When Hf0.5Zr0.5O2 (polar orthorhombic Pca2₁) doped with Ga on 6.25% of the cation sublattice and charge-balanced by vacancies on 1.56% of O sites (-3% biaxial strain relative to the polar phase's (001) plane, lowest-energy orientation for this phase, one Hf15Zr15Ga2O63 SQS cell) is calculated with r²SCAN+rVV10, the mean Bader charge of Ga is 2.01 e, the mean Bader charge of Hf is 2.72 e, the mean Bader charge of Zr is 2.68 e and the mean Bader charge of O is -1.35 e.

We ran r²SCAN+rVV10 on cubic (zinc blende) GaN with 12.5 cation% substitutional Ca and compensating N vacancies (4.17% of N sites) (fully relaxed Ga42Ca6N46 supercell, one special quasi-random structure) and found that its mean Bader charge of Ga is 1.61 e, its mean Bader charge of Ca is 1.44 e and its mean Bader charge of N is -1.66 e.

When layered hexagonal (held flat) GaN with Ca on 4.17% of the cation sites and Si on 4.17% of the cation sites (stress-free, one quasi-random Ga44Ca2Si2N48 cell) is calculated with r²SCAN+rVV10, the mean Bader charge of Ga is 1.70 e, the mean Bader charge of Ca is 1.42 e, the mean Bader charge of Si is 3.12 e and the mean Bader charge of N is -1.75 e.

We ran r²SCAN+rVV10 on monoclinic (P21/c) ZrO2 with Ga on 6.25% of the cation sites and compensating vacancies on 1.56% of the O sites (clamped to the polar phase's (001) plane at -3% biaxial strain, in its own lowest orientation, one quasi-random Zr30Ga2O63 cell) and found that its mean Bader charge of Ga is 2.00 e, its mean Bader charge of Zr is 2.67 e and its mean Bader charge of O is -1.34 e.

We ran r²SCAN+rVV10 on wurtzite-structure GaN with 33.3% of its cation sites occupied by Y ((0001) film, 0% biaxial strain, one Ga32Y16N48 SQS) and found that its mean Bader charge of Ga is 1.61 e, its mean Bader charge of Y is 1.98 e and its mean Bader charge of N is -1.74 e.

We ran r²SCAN+rVV10 on Er-doped layered hexagonal GaN (41.7% of cation sites, layers held flat) (fully relaxed Ga28Er20N48 supercell, one special quasi-random structure) and found that its mean Bader charge of Ga is 1.61 e, its mean Bader charge of Er is 1.93 e and its mean Bader charge of N is -1.74 e.

We ran r²SCAN+rVV10 on layered hexagonal GaN co-doped with 16.7 cat% Zn and 16.7 cat% Si, held flat (fully relaxed Ga32Zn8Si8N48 supercell, one special quasi-random structure) and found that its mean Bader charge of Ga is 1.70 e, its mean Bader charge of Zn is 1.15 e, its mean Bader charge of Si is 3.12 e and its mean Bader charge of N is -1.85 e.

We ran r²SCAN+rVV10 on wurtzite-structure GaN with 8.33% of its cation sites occupied by In ((0001) film, 0% biaxial strain, one Ga44In4N48 SQS) and found that its mean Bader charge of Ga is 1.66 e, its mean Bader charge of In is 1.58 e and its mean Bader charge of N is -1.66 e.

When Mg-Ti codoped zincblende GaN with 4.17% and 4.17% of the cations replaced, respectively (fully relaxed Ga44Mg2Ti2N48 supercell, one special quasi-random structure) is calculated with r²SCAN+rVV10, the mean Bader charge of Ga is 1.65 e, the mean Bader charge of Ti is 2.04 e, the mean Bader charge of Mg is 1.69 e and the mean Bader charge of N is -1.67 e.

When Lu-doped layered hexagonal GaN (8.33% of cation sites, layers held flat) (pinned to the wurtzite polymorph's (0001) surface mesh, biaxial in-plane strain of +3%, cation disorder from a single Ga44Lu4N48 SQS) is calculated with r²SCAN+rVV10, the mean Bader charge of Ga is 1.69 e, the mean Bader charge of Lu is 1.96 e and the mean Bader charge of N is -1.72 e.

We ran r²SCAN+rVV10 on Mg and Zr co-doped wurtzite GaN (8.33% and 8.33% of cation sites, respectively) ((0001) film, 0% biaxial strain, one Ga40Mg4Zr4N48 SQS) and found that its mean Bader charge of Ga is 1.65 e, its mean Bader charge of Mg is 1.70 e, its mean Bader charge of Zr is 2.30 e and its mean Bader charge of N is -1.71 e.

We ran r²SCAN+rVV10 on wurtzite-structure GaN with 16.7% of its cation sites occupied by Lu ((0001) film, -2% biaxial strain, one Ga40Lu8N48 SQS) and found that its mean Bader charge of Ga is 1.65 e, its mean Bader charge of Lu is 1.94 e and its mean Bader charge of N is -1.70 e.